Computed values

ordered In0.5Al0.5N [Pmc21] / evGW0 / theoretical band gap 3.02 eV [experiment: In0.5Al0.5N (alloy, wurtzite, P63mc): optical gap 2.56 eV (film, sputtered on sapphire, degenerate n-type 10^20-10^21 cm-3, Burstein-Moss shifted)]
ZnBeTe2 [I-42d], (110) face, slab: large / the study of adsorption in HSE06 (starting from r2SCAN+rVV10's structures) / adsorption energy of CO by HSE06 -0.66 eV
Sr2Si5N8 [Pmn21] / DFT (r2SCAN) / volume 12.1 Å³ per atom
K3DyAs2S8 [C2/c], interstitial Be / the study of a defect (r2SCAN+rVV10, against HSE06's band edges) / defect's formation energy in mid-gap, under the growth that favours it 2.45 eV / interstitial's formation energy in mid-gap, from its element 0.00 eV
CdI2-type titanium ditelluride / vdW-DF3-opt2 / formation energy -0.71 eV per atom [experiment: formation enthalpy -50.9 kcal/mol]
TbMgCo4 [F-43m] / DFT (r2SCAN) / formation energy -0.08 eV per atom
NaSbTe2 [R-3m] / r2SCAN+rVV10 / net magnetic moment 0.00 μB per atom
ordered In0.25Ga0.75Se [P3m1] / DFT (r2SCAN) / electronic permittivity by r2SCAN 6.97
Mg14AlSn [P-6m2] / DFT (r2SCAN) / shear modulus 19 GPa / Young's modulus 51 GPa
Li2SrMg10 [Fmmm], (131) face / DFT (r2SCAN) / work function 3.38 eV
tin sesquioxide [R-3] / optB86b-vdW / volume 17.1 Å³ per atom
Zr3TiMo8O32 [C2], gap: own, wavelength: 589, thickness: 500 / r2SCAN with independent particles and r2SCANh's gap, at 589 nm / refractive index at 589 nm, if that lies below the direct gap 2.33 / birefringence at 589 nm, if that lies below the direct gap 0.212
CeNiZn4 [P-6m2] / DFT (r2SCAN) / formation energy -0.34 eV per atom
Sr2VN3 [C2/c] / hybrid DFT (HSE06) / theoretical least direct gap 2.53 eV / theoretical band gap with spin-orbit coupling 2.53 eV
Mg2HgTe3 [Cmc21] / r2SCAN+rVV10 / formation energy -0.73 eV per atom
SrLaCuS3 [Cmcm] / DFT (r2SCAN) / binding energy of a hydrogen-like donor 78.7 meV / orbital radius of a hydrogen-like donor 6.8 Å / static permittivity that screens a point charge 13.8
Ba2LaTaO6 [C2/m] / hybrid DFT (HSE06) / theoretical least direct gap 5.23 eV / density 7.12 g/cm³ / energy above competing phases -14 meV/atom
Tl2TiO3 [Pnma], (101) surface / DFT (r2SCAN) (remark: on (101), next to O and Tl) / energy of H2's fragments side by side in r2SCAN 0.74 eV
CaMg8Zn3Te12 [P1] / r2SCAN+rVV10 / formation energy -0.93 eV per atom
Tm5Pt3 [P63/mcm] / DFT (r2SCAN) (remark: +2.05 eV on another face) / adsorption energy of H less that of CO by r2SCAN 1.51 eV
Ba3CaPb2O8 [Pm], (111) face / DFT (r2SCAN) / surface energy 0.61 J/m²
HoGa31O48 [P1], (101) face / DFT (r2SCAN) / surface energy 1.33 J/m²
Sr2MnSi2O7 [P-421m] / hybrid DFT (HSE06) / theoretical least direct gap 4.38 eV / density 3.86 g/cm³ / energy above competing phases -14 meV/atom
W3CoB3 [Cmcm], (130) face / the study of adsorption in HSE06 (starting from r2SCAN's structures) / adsorption energy of O by HSE06 -1.452 eV
LaSbO3 [P21/m] / DFT (r2SCAN) / theoretical band gap 2.57 eV
Mg16Sn8Ge8AsP31 [P1], (11-1) face / DFT (r2SCAN) / surface energy 0.80 J/m²
NiRhAs [P4/nmm], (111) face / DFT (r2SCAN) (remark: on (111), C next to Rh, O to Ni and Rh) / energy of CO2's fragments side by side in r2SCAN -0.18 eV
Ti3AsN [Cmcm], (130) face / DFT-PBEsol / surface energy 1.54 J/m²
InClF2 [Imma] / r2SCAN+rVV10 / theoretical least direct gap 2.31 eV
ZnHfO3 [R-3c], (01-12) surface / HSE06, as a correction to r2SCAN / ionisation energy by HSE06 7.07 eV / electron affinity by HSE06 1.82 eV
Pb2WO5 [C2/m] / r2SCAN+rVV10 / volume 17.1 Å³ per atom
Hf3B4 [Immm] / r2SCAN+rVV10 / formation energy -0.93 eV per atom